Calculated properties

* Mn2FeAl3 (space group No. 123), (001)-plane biaxial strain: +2%: PBEsol magnetization M 0.00 Bohr magnetons per atom
* FeCo4Ni8 (space group C2/m), at 8 GPa: HISS magnetization M 1.27 Bohr magnetons per atom
* Sr2CuCrO3S (space group Pmmn), spins up-down-up-down: PBEsol+U magnetization M 0.00 Bohr magnetons per atom
* FeS2I (space group No. 12), (001)-plane biaxial strain: +4.5%: GAM magnetization M 0.00 Bohr magnetons per atom
* MnVPt6Ni (space group No. 42): PBEsol magnetization M 0.44 Bohr magnetons per atom
* Sr8Ir4CoCu3 (space group No. 160): PBEsol magnetization M 0.12 Bohr magnetons per atom
* Ti2Cr2C3 (space group No. 160): r2SCAN magnetization M 0.35 Bohr magnetons per atom
* Mn2Ge (space group P63/mmc), -3% uniaxial strain along [0001]: PBEsol magnetization M 1.28 Bohr magnetons per atom
* Mo2V2STe7 (space group No. 156): v2-sregTM magnetization M 0.16 Bohr magnetons per atom
* Rb2MoOCl5 (space group No. 107), constrained to the Cs2MoOCl5 lattice: HSE06 magnetization M 0.11 Bohr magnetons per atom
* HfZrMoTiO8 (space group No. 16), -0.8% [010] uniaxial strain: r2SCAN+SOC magnetization M 0.17 Bohr magnetons per atom
* RhNi5Cu4 (space group No. 123): PBEsol+SOC magnetization M 0.14 Bohr magnetons per atom
* VW3Se5Te3 (space group No. 156): HSE12 magnetization M 0.14 Bohr magnetons per atom
* Mn2TiS4 (space group No. 8): WC magnetization M 1.27 Bohr magnetons per atom
* CrPt2Al (space group P4/mmm): AM05 magnetization M 0.00 Bohr magnetons per atom
* IrCo2NiAl4 (space group No. 166): HSE06 magnetization M 0.28 Bohr magnetons per atom